DFT results

Task: estimate the r2SCAN+rVV10 result for PbFCl-type barium fluoroiodide.
Answer: density 5.50 g/cm³, energy above competing phases -72 meV/atom and cohesive energy 4.76 eV/atom
In the lab, BaIF (P4/nmm) shows a density of 5.45 g/cm³ (Eu-doped).

Q: What does DFT-r2SCAN give for CaCuAs2 in P4/nmm?
A: The density is 5.34 g/cm³, the energy above competing phases is 49 meV/atom, the cohesive energy is 3.59 eV/atom and the states at Fermi level is 0.56 per eV per atom.

Task: estimate the DFT-PBE result for Au2CaO4 in I41/a, tetragonal.
Answer: density 8.77 g/cm³, energy above competing phases -198 meV/atom and cohesive energy 4.02 eV/atom

Task: estimate the r2SCAN+U result for lanthanum chromite in Im-3, cubic.
Answer: density 6.76 g/cm³ and energy above competing phases 23 meV/atom
In experiments on LaCrO3 (Pnma), the density is 6770 kg/m³ (298 K, theoretical density from lattice constants).

Task: estimate the DFT-PBEsol result for AgSb2Sm in P4/nmm, tetragonal.
Answer: density 8.67 g/cm³ and states at Fermi level 0.29 per eV per atom

Q: What does DFT-PBE give for CdCs2HfS4 in Fddd, orthorhombic?
A: The density is 3.90 g/cm³, the energy above competing phases is 35 meV/atom and the cohesive energy is 3.88 eV/atom.

Q: What does DFT-PBE give for BeCN2 in I-42d, tetragonal?
A: The density is 2.10 g/cm³ and the cohesive energy is 5.96 eV/atom.

Task: estimate the DFT-PBE result for CsS6Sn2Y in Cmcm, orthorhombic.
Answer: density 3.28 g/cm³ and cohesive energy 3.97 eV/atom

Task: estimate the DFT-r2SCAN result for HfReB4 in Cmmm.
Answer: density 11.76 g/cm³, energy above competing phases 216 meV/atom, cohesive energy 6.99 eV/atom and states at Fermi level 0.22 per eV per atom

Q: What does DFT-r2SCAN give for LiO3Ru in P6322, hexagonal?
A: The density is 5.76 g/cm³, the cohesive energy is 4.72 eV/atom and the states at Fermi level is 0.06 per eV per atom.

Task: estimate the r2SCAN+D4 result for As2SeTe2 in R3m, rhombohedral.
Answer: density 6.08 g/cm³ and energy above competing phases 48 meV/atom

Q: What does DFT-PBEsol give for Ga2RuV5 in P-4m2, tetragonal?
A: The density is 7.86 g/cm³ and the states at Fermi level is 1.17 per eV per atom.

Q: What does DFT-r2SCAN give for monoclinic CoGe in C2/m?
A: The density is 8.42 g/cm³, the energy above competing phases is 58 meV/atom, the cohesive energy is 4.35 eV/atom and the states at Fermi level is 0.48 per eV per atom.
In the lab, it shows a density of 8.24 g/cm³ (Ni3Sn4 type, pycnometric).

Task: estimate the DFT-r2SCAN result for Mn2FeZn in Cmmm.
Answer: density 7.10 g/cm³, cohesive energy 3.12 eV/atom and states at Fermi level 0.44 per eV per atom

Q: What does DFT-r2SCAN give for CaCo2Si2 in I4/mmm, tetragonal?
A: The density is 4.81 g/cm³, the energy above competing phases is -48 meV/atom, the cohesive energy is 4.72 eV/atom and the states at Fermi level is 0.32 per eV per atom.

Q: What does DFT-r2SCAN give for Br2INbSe in P2/c, monoclinic?
A: The density is 4.65 g/cm³, the energy above competing phases is -3 meV/atom and the cohesive energy is 3.46 eV/atom.

Task: estimate the DFT-r2SCAN result for Ca2CrO3 in Immm, orthorhombic.
Answer: density 3.92 g/cm³ and cohesive energy 5.48 eV/atom

Q: What does DFT-r2SCAN give for CuLiSe4Y2 in P3m1, trigonal?
A: The density is 4.84 g/cm³, the energy above competing phases is 18 meV/atom and the cohesive energy is 4.66 eV/atom.

Task: estimate the DFT-r2SCAN result for Hf2Re3W in Ama2, orthorhombic.
Answer: density 17.52 g/cm³, energy above competing phases -10 meV/atom, cohesive energy 7.61 eV/atom and states at Fermi level 0.79 per eV per atom

Q: What does r2SCAN+U+rVV10 give for Mg2Mn2AsBr5 in P-3m1?
A: The density is 4.13 g/cm³ and the energy above competing phases is 31 meV/atom.

Task: estimate the DFT-r2SCAN result for Ni2Si2Sr in I4/mmm, tetragonal (spin polarization neglected).
Answer: density 5.19 g/cm³, cohesive energy 4.65 eV/atom and states at Fermi level 0.57 per eV per atom

Task: estimate the r2SCAN+rVV10 result for L-antimony(III) oxyfluoride.
Answer: density 5.26 g/cm³, energy above competing phases 35 meV/atom and cohesive energy 4.09 eV/atom

Task: estimate the DFT-r2SCAN result for Ba6O17V2W2 in R3m, rhombohedral.
Answer: density 6.34 g/cm³, energy above competing phases 55 meV/atom and cohesive energy 6.13 eV/atom

Task: estimate the DFT-r2SCAN result for FeSbSe in P21/c, monoclinic.
Answer: density 7.90 g/cm³, energy above competing phases 137 meV/atom and cohesive energy 3.38 eV/atom
Experimentally, it has a density of 7.65 g/cm³ (arsenopyrite type, 298 K, X-ray density).